RhNi3Hf4 (Pmm2) was studied in DFT-r2SCAN, where its mean Bader basin volume (Hf) equals 14.2 Å³, its mean Bader basin volume (Ni) equals 17.8 Å³ and its mean Bader basin volume (Rh) equals 21.6 Å³.
CuFe3Ti4 (P4/mmm) was studied in DFT-r2SCAN, where its mean Bader basin volume (Ti) equals 10.2 Å³, its mean Bader basin volume (Fe) equals 16.8 Å³ and its mean Bader basin volume (Cu) equals 17.1 Å³.